r2SCAN+rVV10 predicts that rhombohedral SnGeO<sub>3</sub> (R-3) has a maximum phonon frequency of 733 1/cm, an average phonon wavenumber of 375 1/cm, a Debye temperature from the mean phonon frequency of 720 K, a maximum phonon gap of 28 1/cm, a zero-point energy correction of 69.8 meV/atom and a gravimetric heat capacity at constant volume (298 K) of 0.388 kJ/(kg K).
r2SCAN+rVV10 predicts that SmSI-type hafnium nitride chloride has a maximum phonon frequency of 751 1/cm, a frequency of the uppermost LO branch as q → 0 of 706 1/cm, an average phonon wavenumber of 313 1/cm, a Debye temperature from the mean phonon frequency of 601 K, a maximum phonon gap of 176 1/cm and a zero-point energy correction of 58.3 meV/atom.
r2SCAN+rVV10 predicts that BaErCuSe3 (Cmcm) has a maximum phonon frequency of 215 1/cm, a frequency of the uppermost LO branch as q → 0 of 215 1/cm, an average phonon wavenumber of 123 1/cm, a Debye temperature from the mean phonon frequency of 235 K, a maximum phonon gap of 0 1/cm and a zero-point energy correction of 22.8 meV/atom.
r2SCAN+U gives orthorhombic BiMn<sub>2</sub>O<sub>2</sub>(PO<sub>4</sub>) (Pnma) a maximum phonon frequency of 1119 1/cm, an average phonon wavenumber of 385 1/cm, a Debye temperature from the mean phonon frequency of 739 K, a maximum phonon gap of 321 1/cm, a zero-point energy correction of 71.7 meV/atom and a gravimetric heat capacity at constant volume (298 K) of 0.414 kJ/(kg K).